Simulation summary

DFT-r2SCAN predicts that Ni₈RuTe₈ (Fm3̄m) has a stiffness coefficient c11 of 168 GPa, a stiffness coefficient c12 of 62.2 GPa and a stiffness coefficient c44 of 42.0 GPa. r2SCAN+rVV10 gives PtSnS₃ (Pnma) a stiffness coefficient c11 of 40.9 GPa, a stiffness coefficient c12 of 32.3 GPa, a stiffness coefficient c13 of 28.2 GPa, a stiffness coefficient c22 of 153 GPa, a stiffness coefficient c23 of 28.0 GPa and a stiffness coefficient c33 of 42.1 GPa.